formula, space group, theory, result
LaNi3Al2, P6/mmm, DFT-r2SCAN, bulk modulus 121 GPa
Ga2Ni2Sr, #70, DFT-r2SCAN, imaginary dielectric function ε2 (interband only) at 0.5 eV 98; imaginary dielectric function ε2 (interband only) at 0.75 eV 41; imaginary dielectric function ε2 (interband only) at 1 eV 30; imaginary dielectric function ε2 (interband only) at 1.25 eV 26; imaginary dielectric function ε2 (interband only) at 1.5 eV 18; imaginary dielectric function ε2 (interband only) at 2 eV 10